- Ge-Ge bond cleavage by HF in the germanium cluster model GeH2(OH)-GeH3 in water, 3 further explicit waters, etchant at 1 mol/L, associative path: ωB97M-V/SMD//B3LYP-D4 (remark: this method missed its lab check; the change with temperature is unreliable; ωB97M-V's barriers for Ge and SiGe are far above those from measured etch rates) ΔG‡ at 80 °C (maximum rise in G from the reactants or any prior minimum) 150.0 kJ mol⁻¹, log10(k_Eyring/s⁻¹) per bond at 80 °C with 1 mol/L etchant -9.3
- aqueous cleavage of the Si-N bond of Si(OPO(OH)2)(OH)2-NHSiH3 (a cluster model of nitride in phosphoric acid) by HF, 3 further explicit waters, etchant at 1 mol/L, associative path: ωB97M-V/SMD//B3LYP-D4 (remark: this method missed its lab check; the change with temperature is unreliable; ωB97M-V's Si-N barriers are far below those from measured etch rates) ΔG‡ at 80 °C (maximum rise in G from the reactants or any prior minimum) 25.7 kJ mol⁻¹, log10(k_Eyring/s⁻¹) per bond at 80 °C with 1 mol/L etchant 9.1